Computed values

When lithium cyanamide (Li2CN2) (R-3m) is calculated with r2SCAN, the density is 1.70 g/cm³, the energy above competing phases is 8 meV/atom and the cohesive energy is 4.83 eV/atom. Experiment gives Li2CN2 (tetragonal, I4/mmm) a density of 1.51 g/cm³.
When RbF3 (Ibam) is calculated with r2SCAN+rVV10, the density is 3.45 g/cm³, the energy above competing phases is 18 meV/atom and the cohesive energy is 2.47 eV/atom.
When ScAl2Si2 (P-3m1) is calculated with PBEsol, the density is 2.84 g/cm³ and the states at Fermi level is 0.37 per eV per atom.
When CuZnAs (F-43m) is calculated with r2SCAN+rVV10, the density is 6.89 g/cm³, the energy above competing phases is 117 meV/atom and the cohesive energy is 2.99 eV/atom.